Calculated properties

DFT (r2SCAN) predicts that an O vacancy holding one H in amorphous Sn-Zn oxide (Sn:Zn = 1:2) (mean over sites) (remark: a learned potential made the glass; not checked against measurements) has a lowest single-hop barrier (charge +1, from H on metal to a hydroxyl) of 0.96 eV and a lowest single-hop barrier (charge +1, H moves among the metals) of 1.72 eV.
DFT (r2SCAN) gives interstitial H in a non-crystalline Al-Sn-Zn mixed oxide (Al:Sn:Zn = 1:2:4 by moles of metal) (averaged over sites) (remark: a learned potential made the glass; not checked against measurements) a lowest single-hop barrier (charge +1, the proton moves to another O) of 0.61 eV.